Calculated properties

RPBE ΔSCF on r²SCAN+rVV10 geometries predicts that a surface Co atom (bonded to 9 Co, and to F of the adsorbate; 0.1 Å above the adsorbate-free surface's top heavy atom; one of 3 alike) beside intact adsorbed MoF6 on uncovered (0001) face of cobalt (coverage 1.19 per nm²) (remark: its lab check passed, but had no case like this; at best metastable, as a reacted form is lower; about the mean of a spin-split line) has a Co 2p3/2 chemical shift referenced to the substrate's own Co 2p3/2 line of -0.18 eV.